DFT results

Within vdW-DF-cx, ScSbTe3 in R3m is found to have a crystal density of 6.04 g/cm³ and a signed distance to the hull of all other phases (positive above) of 15 meV per atom.

Within r2SCAN+rVV10, OsKCl6 in R-3 is found to have a crystal density of 3.68 g/cm³, a signed distance to the hull of all other phases (positive above) of 10 meV per atom and an energy of cohesion of 3.31 eV atom⁻¹.

Within r²SCAN, FeCoBe in I4mm is found to have a crystal density of 6.75 g/cm³, a signed distance to the hull of all other phases (positive above) of 119 meV per atom, an energy of cohesion of 4.50 eV atom⁻¹ and an electronic DOS g(E_F) of 0.61 per eV per atom.

Within r2SCAN+rVV10, SnAu2CdO4 in P2/m is found to have a crystal density of 9.76 g/cm³, a signed distance to the hull of all other phases (positive above) of 98 meV per atom and an energy of cohesion of 4.02 eV atom⁻¹.

BaCs2Sb in F-43m was studied in r²SCAN, where its crystal density equals 5.03 g/cm³, its signed distance to the hull of all other phases (positive above) equals 349 meV per atom, its energy of cohesion equals 1.90 eV atom⁻¹ and its electronic DOS g(E_F) equals 0.76 per eV per atom.

Po2Te3 in P3121 was studied in PBEsol, where its crystal density equals 7.90 g/cm³, its signed distance to the hull of all other phases (positive above) equals -4 meV per atom and its electronic DOS g(E_F) equals 0.01 per eV per atom.

TaMgLaBaN4 in P21/c was studied in r²SCAN, where its crystal density equals 6.82 g/cm³, its signed distance to the hull of all other phases (positive above) equals 25 meV per atom and its energy of cohesion equals 5.69 eV atom⁻¹.

Within r2SCAN+rVV10, Mo5Zn2Te12 in Fmm2 is found to have a crystal density of 6.93 g/cm³, a signed distance to the hull of all other phases (positive above) of 41 meV per atom and an energy of cohesion of 3.65 eV atom⁻¹.